Calculated properties

Calculations on a (170)-oriented surface of W₂TaB [Cmcm] with r²SCAN yield a surface energy γ of 3.58 J m-2.
Calculations on a (101̄1)-oriented surface of Pt₃LaCa₆ [P6₃mc] with r²SCAN yield a surface energy γ of 0.68 J m-2.
Calculations on the (301) surface of CdZn3Sb2Te3 [P2221] with r2SCAN+rVV10 (remark: may be polar) yield a surface energy γ of 0.49 J m-2.
Calculations on a (101̄5)-oriented surface of Sc₃B₄O [P6₃/mmc] with r²SCAN yield a surface energy γ of 2.26 J m-2.
Calculations on a (111)-oriented surface of spinel Rh₂MnO₄ with r2SCAN+U yield a surface energy γ of 1.63 J m-2.
Calculations on a (102̄)-oriented surface of AuPdZn₂O₄ [P2/m] with r²SCAN (remark: may be polar) yield a surface energy γ of 1.05 J m-2.
Calculations on a (021)-oriented surface of orthorhombic perovskite CoCaO₃ with r²SCAN yield a surface energy γ of 1.02 J m-2.
With r²SCAN, we obtain for a (201)-oriented surface of GaScHo [Pnma] a surface energy γ of 1.31 J m-2.
Calculations on the (31-2) surface of NaVO3 [Cc] with r2SCAN+rVV10 yield a surface energy γ of 0.68 J m-2.
Calculations on the (010) surface of ZnMn4FeN6 [C2/m] with r²SCAN yield a surface energy γ of 0.86 J m-2.
Calculations on the (30-31) surface of Mn3Pt [P63/mmc] with r²SCAN yield a surface energy γ of 1.68 J m-2.
With r²SCAN, we obtain for a (131̄)-oriented surface of Zn₁₀Mg₅Ca₃ [Cc] a surface energy γ of 0.97 J m-2.
Calculations on a (010)-oriented surface of HgS (mercury(II) sulfide) [Pnma] with r2SCAN+D4 yield a surface energy γ of 0.20 J m-2.
With r2SCAN+rVV10, we obtain for a (100)-oriented surface of NOF₃ (trifluoroamine oxide) [P2₁/c] a surface energy γ of 0.09 J m-2.
With r2SCAN+rVV10, we obtain for the (101) surface of HgZn2SbI3 [Pmm2] (remark: perhaps lowered by a distortion) a surface energy γ of 0.22 J m-2.
With r²SCAN, we obtain for a (011̄5)-oriented surface of Cr₃GaMn₂Se₈ [R3̄m] (remark: perhaps lowered by a distortion) a surface energy γ of 0.70 J m-2.
Calculations on a (101̄0)-oriented surface of MoSe₂ (molybdenum(IV) selenide) [P6₃mc] with r2SCAN+rVV10 yield a surface energy γ of 1.64 J m-2.
Calculations on a (121)-oriented surface of GaCuSi₂As₄ [I4̄] with r²SCAN yield a surface energy γ of 0.84 J m-2.
Calculations on a (211)-oriented surface of cubic boron monoarsenide with r²SCAN (remark: may be polar) yield a surface energy γ of 1.91 J m-2.
With r²SCAN, we obtain for a (0001)-oriented surface of Mn₂MgBaO₆ [P3̄1m] (remark: may be polar) a surface energy γ of 1.78 J m-2.
Calculations on a (101̄)-oriented surface of ReRb₃O₅ [P2₁/c] with r²SCAN yield a surface energy γ of 0.23 J m-2.
Calculations on a (111)-oriented surface of TiMnN₂ [I4̄2d] with r²SCAN (remark: may be polar) yield a surface energy γ of 2.08 J m-2.
Calculations on the (10-17) surface of InGeTe2 [R-3m] with r2SCAN+rVV10 yield a surface energy γ of 0.39 J m-2.
Calculations on the (111) surface of L12 ZrPt3 [Pm-3m] with r2SCAN+rVV10 yield a surface energy γ of 2.21 J m-2.